Simulation summary

formula	case	functional	remark	Hf 4f binding-energy shift from gaseous HfF4 (Fermi-level reference for the solid, vacuum-level reference for the gas) [eV]
stack of HfO2 (monoclinic, (010) orientation) between TiN(001) electrodes with its oxygen content raised by 3.7 atoms/nm²	Hf atom (bonded to 5 O at 1.94 to 2.25 Å and 1 H at 2.21 Å; bonded to the added H; 3.0 Å into the monoclinic HfO2(010) from the electrode's outer plane) at H on O's site (2.0 Å into the monoclinic HfO2(010) from the electrode's outer plane) in a stack	r²SCAN ΔSCF	atoms' shifts narrowly missed their lab check; one small model of the interface; a final state screened by an electron from the metal, up to 1 eV under the poorly screened one; the oxide's binding energies are probably too high	-8.52
monoclinic HfO2(010) between W(110) electrodes with 5.6 more O per nm²	Hf atom (bonded to 6 O at 2.02 to 2.34 Å and 1 C at 2.23 Å; bonded to the added C; 3.1 Å into the monoclinic HfO2(010) from the electrode's outer plane) at C on O's site (1.5 Å outside the electrode's outer plane) in a stack	LAK ΔSCF on r²SCAN geometries	atoms' shifts narrowly missed their lab check; one small model of the interface; the oxide's binding energies are probably too high	-8.71